{"compound": "bare silicon (111) in the adatom and rest-atom (2×2) reconstruction", "system": "surface Si atom (bonded to 3 Si, and to Cl of the adsorbate; 0.3 Å above the adsorbate-free surface's top heavy atom) beside reacted BCl3 (split into BCl2 (on Si) and Cl (on Si)), surface coverage 0.65 nm⁻²", "method": "r2SCAN+rVV10", "remark": "the real surface's full reconstruction is left out; other products may be lower", "shortest bond length Si-Si [Å]": 2.48, "longest bond length Si-Si [Å]": 2.51, "bond length Si-Cl (to the adsorbate) [Å]": 2.07}